First-principles data

At the r2SCAN level, a C dopant on a S site (C_S) in 2H-WS2 (2H, expt. lattice, -2 charge state) (remark: such values missed their lab check, which had only other elements) shows an initial-state W 4f core-level binding-energy shift relative to the perfect crystal, averaged over 3 atoms 2.0 Å from the defect center of -1.21 eV, a S 2p XPS binding energy shift from the pristine host (initial-state approximation, one atom 2.8 Å away from the defect center) of -1.17 eV, an initial-state S 2p core-level binding-energy shift relative to the perfect crystal, averaged over 4 atoms 3.1 Å from the defect center of -0.94 eV, an initial-state S 2p core-level binding-energy shift relative to the perfect crystal, averaged over 2 atoms 3.2 Å from the defect center of -0.94 eV, an initial-state W 4f core-level binding-energy shift relative to the perfect crystal, averaged over 3 atoms 3.8 Å from the defect center of -0.80 eV and an initial-state S 2p core-level binding-energy shift relative to the perfect crystal, averaged over 2 atoms 3.9 Å from the defect center of -0.39 eV.